We ran r2SCAN on BaSrCuGeSi2 (space group Fmmm, No. 69) and found that its mean Bader basin volume (Ba) is 26.6 Å³, its mean Bader basin volume (Sr) is 20.6 Å³, its mean Bader basin volume (Cu) is 20.6 Å³, its mean Bader basin volume (Ge) is 28.4 Å³ and its mean Bader basin volume (Si) is 25.3 Å³.

We ran r²SCAN+rVV10 on C15H7NO3 (space group P21, No. 4) and found that its energy above hull is 224 meV/atom, its cohesive energy is 5.77 eV/atom and its density is 1.67 g/cm³.